Crystal	Symmetry	Case	Method	Remark	ω_max(Γ) [1/cm]
AlIS	C2/m, No. 12	-	r²SCAN+D3(BJ)	without LO-TO splitting	463
Al₄BiNP₂	Pmm2, No. 25	-	HSE06 hybrid DFT	without LO-TO splitting	480
TaRh7	Fm-3m	-	DFT (PBEsol)	without LO-TO splitting	257
HgS₅SeZn₅	P3m1, No. 156	-	Stillinger-Weber (force field)	without LO-TO splitting	461
Rb2ZrCl6	P-3m1	-	DFT (PBEsol)	without LO-TO splitting	323
L12-ordered Au₃Cu	-	[111] axis strained by -4.5%, remaining dimensions unchanged	EAM (force field)	without LO-TO splitting	207
GaNbNi₄	C2/m, No. 12	(010) biaxial strain, ε = +2%	r2SCAN meta-GGA	without LO-TO splitting	292
Sc2InAlC	P4/mmm	-	DFT (PBEsol)	without LO-TO splitting	745